DFT results

an estimate of Eu²⁺'s light (r2SCAN+U ΔSCF and a learned potential's force constants) gives CaBeF4 (calcium fluoroberyllate) in I4_1/a an estimated ΔE_Stokes(Eu²⁺) of 0.11 eV and an estimated Eu(II) PL linewidth at room temperature of 138 meV.
an estimate of Eu²⁺'s light (r2SCAN+U ΔSCF and a learned potential's force constants) predicts that BaLa2O4 in Cc has an estimated ΔE_Stokes(Eu²⁺) of 0.71 eV and an estimated Eu(II) PL linewidth at room temperature of 344 meV.